Computed values

According to r2SCAN, NaBaP3O9·3H2O (P-1) has an avg. Bader charge (Na) of 0.91 e, an avg. Bader charge (Ba) of 1.73 e, an avg. Bader charge (H) of 0.62 e, an avg. Bader charge (P) of 3.85 e and an avg. Bader charge (O) of -1.49 e. At the r2SCAN level, FeEr2C4 (Ibam) shows an avg. Bader charge (Er) of 1.84 e, an avg. Bader charge (Fe) of 0.62 e and an avg. Bader charge (C) of -1.08 e. At the r2SCAN level, SnPd6Y (P4/mmm) shows an avg. Bader charge (Y) of 1.74 e, an avg. Bader charge (Pd) of -0.44 e and an avg. Bader charge (Sn) of 0.88 e. According to r2SCAN+U, Ti2Cr3Mn3O16 (P1) has an avg. Bader charge (Mn) of 2.00 e, an avg. Bader charge (Cr) of 2.07 e, an avg. Bader charge (Ti) of 2.40 e and an avg. Bader charge (O) of -1.06 e.